Q: What does r2SCAN give for Er2Ru3Ge5 (Ibam)?
A: The mean Bader basin volume V_Bader of Er is 15.6 Å3, the mean Bader basin volume V_Bader of Ru is 18.9 Å3 and the mean Bader basin volume V_Bader of Ge is 17.0 Å3.

Q: What does r2SCAN give for Zr3Pd4Cu2 (C2/m)?
A: The mean Bader basin volume V_Bader of Zr is 13.3 Å3, the mean Bader basin volume V_Bader of Pd is 19.7 Å3 and the mean Bader basin volume V_Bader of Cu is 15.2 Å3.

Q: What does r²SCAN+rVV10 give for KCe2AgSe4 (Cmcm)?
A: The mean Bader basin volume V_Bader of K is 21.7 Å3, the mean Bader basin volume V_Bader of Ag is 21.4 Å3, the mean Bader basin volume V_Bader of Ce is 21.3 Å3 and the mean Bader basin volume V_Bader of Se is 36.1 Å3.

Task: estimate the r2SCAN result for SrGdFe4C4 (P4/mmm).
Answer: mean Bader basin volume V_Bader of Sr 17.6 Å3, mean Bader basin volume V_Bader of Gd 16.2 Å3, mean Bader basin volume V_Bader of Fe 9.5 Å3 and mean Bader basin volume V_Bader of C 12.3 Å3

Task: estimate the r²SCAN+rVV10 result for AgCuAl2Te4 (I-42m).
Answer: mean Bader basin volume V_Bader of Ag 24.3 Å3, mean Bader basin volume V_Bader of Cu 16.9 Å3, mean Bader basin volume V_Bader of Al 8.9 Å3 and mean Bader basin volume V_Bader of Te 42.3 Å3

Task: estimate the r2SCAN result for SrCa14La (P4/mmm).
Answer: mean Bader basin volume V_Bader of Sr 32.8 Å3, mean Bader basin volume V_Bader of Ca 39.4 Å3 and mean Bader basin volume V_Bader of La 117.2 Å3

Task: estimate the r²SCAN+rVV10 result for C3H5BrCuN3S (P21/c).
Answer: mean Bader basin volume V_Bader of Cu 14.0 Å3, mean Bader basin volume V_Bader of C 8.5 Å3, mean Bader basin volume V_Bader of N 13.2 Å3, mean Bader basin volume V_Bader of H 5.6 Å3, mean Bader basin volume V_Bader of S 24.6 Å3 and mean Bader basin volume V_Bader of Br 36.0 Å3

Task: estimate the r2SCAN result for TiTc4Al (Cmmm).
Answer: mean Bader basin volume V_Bader of Ti 9.2 Å3, mean Bader basin volume V_Bader of Tc 17.4 Å3 and mean Bader basin volume V_Bader of Al 6.9 Å3

Q: What does r2SCAN give for Ca3Ir3Ge8 (C2/m)?
A: The mean Bader basin volume V_Bader of Ca is 12.8 Å3, the mean Bader basin volume V_Bader of Ir is 23.5 Å3 and the mean Bader basin volume V_Bader of Ge is 18.5 Å3.

Task: estimate the r2SCAN result for Mg3Pd4 (R-3).
Answer: mean Bader basin volume V_Bader of Mg 5.4 Å3 and mean Bader basin volume V_Bader of Pd 23.0 Å3

Q: What does r2SCAN give for Y3RhPt2Al2Sn (Amm2)?
A: The mean Bader basin volume V_Bader of Y is 14.8 Å3, the mean Bader basin volume V_Bader of Rh is 29.0 Å3, the mean Bader basin volume V_Bader of Pt is 30.5 Å3, the mean Bader basin volume V_Bader of Al is 11.6 Å3 and the mean Bader basin volume V_Bader of Sn is 24.1 Å3.

Q: What does r²SCAN+rVV10 give for C10H12Cl2O4 (P21/c)?
A: The mean Bader basin volume V_Bader of C is 8.9 Å3, the mean Bader basin volume V_Bader of H is 5.7 Å3, the mean Bader basin volume V_Bader of O is 15.6 Å3 and the mean Bader basin volume V_Bader of Cl is 28.8 Å3.

Task: estimate the r²SCAN+rVV10 result for Ga2TeSe2 (I41md).
Answer: mean Bader basin volume V_Bader of Ga 15.3 Å3, mean Bader basin volume V_Bader of Te 47.0 Å3 and mean Bader basin volume V_Bader of Se 31.9 Å3

Q: What does r2SCAN give for ScMoO4F (C2/m)?
A: The mean Bader basin volume V_Bader of Sc is 8.4 Å3, the mean Bader basin volume V_Bader of Mo is 11.4 Å3, the mean Bader basin volume V_Bader of O is 18.4 Å3 and the mean Bader basin volume V_Bader of F is 16.6 Å3.

Q: What does r²SCAN+rVV10 give for C8H8CuN6O4 (P21/c)?
A: The mean Bader basin volume V_Bader of Cu is 10.0 Å3, the mean Bader basin volume V_Bader of C is 8.0 Å3, the mean Bader basin volume V_Bader of O is 14.1 Å3, the mean Bader basin volume V_Bader of N is 14.9 Å3 and the mean Bader basin volume V_Bader of H is 5.4 Å3.

Task: estimate the r2SCAN result for La2Pt4CuSi3 (P-4m2).
Answer: mean Bader basin volume V_Bader of La 20.0 Å3, mean Bader basin volume V_Bader of Pt 23.1 Å3, mean Bader basin volume V_Bader of Cu 12.5 Å3 and mean Bader basin volume V_Bader of Si 12.7 Å3

Q: What does r2SCAN give for Ca3Ag6Ga5 (Pmmn)?
A: The mean Bader basin volume V_Bader of Ca is 14.2 Å3, the mean Bader basin volume V_Bader of Ag is 22.9 Å3 and the mean Bader basin volume V_Bader of Ga is 20.0 Å3.

Q: What does r²SCAN+U give for La4Ni3O10 (Cmce)?
A: The mean Bader basin volume V_Bader of La is 17.6 Å3, the mean Bader basin volume V_Bader of Ni is 7.4 Å3 and the mean Bader basin volume V_Bader of O is 11.6 Å3.

Task: estimate the r2SCAN result for Y2PtSn4 (Amm2).
Answer: mean Bader basin volume V_Bader of Y 17.5 Å3, mean Bader basin volume V_Bader of Pt 26.6 Å3 and mean Bader basin volume V_Bader of Sn 28.5 Å3

Task: estimate the r2SCAN result for Ra2LaPtO6 (Fm-3m).
Answer: mean Bader basin volume V_Bader of Ra 26.4 Å3, mean Bader basin volume V_Bader of La 17.1 Å3, mean Bader basin volume V_Bader of Pt 11.6 Å3 and mean Bader basin volume V_Bader of O 13.5 Å3

Q: What does r2SCAN give for CaNi2Zn9 (I41/amd)?
A: The mean Bader basin volume V_Bader of Ca is 14.1 Å3, the mean Bader basin volume V_Bader of Ni is 14.2 Å3 and the mean Bader basin volume V_Bader of Zn is 14.9 Å3.

Task: estimate the r2SCAN result for Lu3Be2Si4 (C2/m).
Answer: mean Bader basin volume V_Bader of Lu 14.7 Å3, mean Bader basin volume V_Bader of Be 4.1 Å3 and mean Bader basin volume V_Bader of Si 24.1 Å3

Task: estimate the r²SCAN+rVV10 result for Cd2Sb3Br (C2/c).
Answer: mean Bader basin volume V_Bader of Cd 24.4 Å3, mean Bader basin volume V_Bader of Sb 34.8 Å3 and mean Bader basin volume V_Bader of Br 38.9 Å3

Q: What does r2SCAN give for AgZnGa2 (P4/mmm)?
A: The mean Bader basin volume V_Bader of Ag is 18.3 Å3, the mean Bader basin volume V_Bader of Zn is 14.5 Å3 and the mean Bader basin volume V_Bader of Ga is 16.7 Å3.